DFT results

Calculations on a neutral tantalum vacancy in PtRuTa2 (I4/mmm, No. 139) (32-atom cell, from the pure elements) with DFT (r2SCAN) yield a formation energy of 2.38 eV.